compound & system & method & remark & harmonic wavenumber (intensity-weighted mean) [cm-1] \\
\hline
hydroxylated (101) face of α-cristobalite SiO₂ with 4.9 OH nm⁻² present as single silanols & band of the symmetric C-H stretch of CH3 bonded to Si (3 modes per cell) at the reacting site before the step O-SiMe3* + HfCl4 → O-HfCl3* + SiMe3Cl (earlier: SiMe3(NMe2) binds at O-H and loses NMe2 as HNMe2), slab model with a cell area of 1.6 nm² & rev-vdW-DF2 & such values missed their lab check in r2SCAN+rVV10 & 2931 \\